Measurements on Cd (hcp, P63/mmc) find a work function of 4.08 eV. the (10-10) Cd surface (P6_3/mmc, No. 194) (relaxed 1×1 slab, 15.4 Å thick, cleaved across a 1.71 Å interlayer gap) was studied in DFT-r2SCAN (remark: may depend on the slab's thickness), where its work function equals 4.07 eV. Cleavage through a sheet of Ru on Cu sites in the (111) plane of Cu (Fm-3m) (6.03 Ru per nm² or 1 per 3 primitive cells of the plane, neutral cell, cut between atomic planes 2.06 Å apart, with Ru on the relaxed surface after cleaving) was studied in DFT-r2SCAN, where its work function (of the face with Ru) equals 5.01 eV. Within DFT-r2SCAN, the (0001) MoP surface (P-6m2, No. 187) (WC-type structure, 15.9 Å slab, cut between atomic planes 1.59 Å apart, with P outermost on one side and Mo on the other, reconstructed in a cell of 6.47 × 6.47 Å at 60°) is found to have a work function (on the side cut with P outermost) of 5.67 eV and a work function (on the side cut with Mo outermost) of 4.83 eV. Decohesion at a (100) layer of vanadium atoms substituting for molybdenum in Mo (Im-3m, No. 229) (2.52 V atoms/nm² (1 per 4 primitive surface cells), charge-neutral supercell, cleaved between atomic layers 1.58 Å apart, V on the relaxed cleavage surface) was studied in DFT-r2SCAN (remark: r2SCAN probably overstates the clean faces' magnetism), where its work function (of the face with V) equals 3.68 eV. In experiments on TiN (Fm-3m), the work function is 3.75 eV. the (223) TiN surface (Fm-3m, No. 225) (unreconstructed, Ti-terminated (111) terraces, 2nd most stable step-edge termination (PBEsol, μ halfway between the elemental limits), lowest-coordinated atom Ti (CN = 3), +0.33 N per period vs. bulk-plus-terrace stoichiometry) was studied in LDA on rescaled PBEsol geometries (remark: not checked against measurements), where its work function equals 4.39 eV. Cleavage fracture on a (111) plane decorated with Te_Rh substitutional defects in Rh (Fm-3m, No. 225) (4.0 Te atoms/nm² (1 per 4 primitive surface cells), charge-neutral supercell, cleaved between atomic layers 2.19 Å apart, Te on the relaxed cleavage surface) was studied in DFT-r2SCAN, where its work function (of the face with Te) equals 4.73 eV. Cleavage through a sheet of Ta on Co sites in the (111) plane of CoSi2 (Fm-3m) (fluorite-type structure, 2.05 Ta per nm² or 1 per 4 primitive cells of the plane, neutral cell, cut between atomic planes 1.53 Å apart, with Si outermost on both sides, with Ta on the relaxed surface after cleaving) was studied in DFT-r2SCAN, where its work function (of the face with Ta) equals 4.84 eV. Measurements on Ni (Fm-3m) find a work function of 5.04 eV. Within LDA on rescaled PBEsol geometries, the (243) surface of Ni (Fm-3m) (unreconstructed, vicinal to (111)) (remark: not checked against measurements) is found to have a work function of 5.13 eV. Measurements on Co (hcp, P63/mmc) find a work function of 5 eV. Within RPBE on rescaled PBEsol geometries, the (3-1-20) surface of Co (P63/mmc) (unreconstructed, terrace ending in a close pair of planes, vicinal to (10-10), lowest-energy edge termination in PBEsol, whose least coordinated atom is Co with 7 neighbours) (remark: not checked against measurements) is found to have a work function of 4.28 eV. Measurements on TaN (phase not stated) find a work function of 4.3 eV (film, approximate, gate metal). the (10-11) TaN surface (P-62m, No. 189) (ε-phase structure, 17.1 Å slab, relaxed in the 1×1 cell, cut between atomic planes 0.53 Å apart, with N outermost on both sides) was studied in DFT-r2SCAN (remark: r2SCAN probably overstates the clean faces' magnetism), where its work function equals 4.02 eV. Within DFT-r2SCAN, the (100) Ti2N surface (P4_2/mnm, No. 136) (anti-rutile-type structure, 19.7 Å slab, with a stepped cut in a cell of 3.02 × 9.87 Å) (remark: r2SCAN probably overstates the clean faces' magnetism) is found to have a work function (the lower of its 2 distinct values) of 3.70 eV and a work function (the higher of its 2 distinct values) of 3.96 eV. the (211) CoAl surface (Pm-3m, No. 221) (slab thickness 16.1 Å, 1×1 surface unit cell, geometry optimized, interplanar distance at the cut 1.15 Å, mixed Co/Al termination on both faces) was studied in DFT-r2SCAN, where its work function equals 4.45 eV. Al(111) with a top layer of composition Al0.75Mo0.25 was studied in DFT-PBEsol (remark: the added element's arrangement is assumed), where its work function equals 4.23 eV. Within DFT-r2SCAN, cleavage fracture on a (001) plane decorated with N_Si substitutional defects in MoSi2 (I4/mmm, No. 139) (C11b structure with 2.44 N atoms per nm² (equivalently 1 per 4 2D primitive cells), neutral cell, separation between planes 1.33 Å apart, both faces terminated by Si, relaxed fracture surface with N on it) is found to have a work function (of the face with N) of 4.71 eV.